We ran DFT-r2SCAN on chromium diarsenide (Pnnm, no. 58) (+−+− spin arrangement) and found that its calculated band gap is 0.0 eV. When Hf2PtSe3Te3 (Cm, no. 8) is calculated with rev-vdW-DF2, the calculated band gap is 0.2 eV. When Al3AuIn2Se8 (P-4, no. 81) (constrained to the AgAl3In2Se8 lattice) is calculated with GW (G₀W₀@HSE06), the calculated band gap is 1.7 eV. When PuSbTe (P4/nmm, no. 129) is calculated with DFT (LDA), the calculated band gap is 0.0 eV. We ran DFT-PBEsol on CoFe6Ni7 (P4/mmm, no. 123) and found that its calculated band gap is 0.0 eV. We ran HSE06+D3(BJ) on C4Te6 (P21/c) (at 2 GPa) and found that its calculated band gap is 0.4 eV. We ran DFT-HSE06 on GeLi8O8Sn (Amm2, no. 38) (sheared by +3% between the [010] and [001] axes) and found that its calculated band gap is 5.0 eV. We ran DFT-PBEsol on Cu3Ti2 (I4/mmm, no. 139) (sheared by +2.25% between the [001] and [100] axes) and found that its calculated band gap is 0.0 eV. When Mg2OSc6 (Fm-3m, no. 225) is calculated with SCAN+rVV10, the calculated band gap is 0.0 eV. We ran rMS-RPBEl on Cd2Ga3Zn3 (R32, no. 155) and found that its calculated band gap is 0.0 eV. We ran DFT-HSE06 on HgSe2Te2Zn3 (Pmm2, no. 25) and found that its calculated band gap is 1.3 eV. We ran DFT-HSE06 on CdF6Hf (P-3, no. 147) and found that its calculated band gap is 5.9 eV.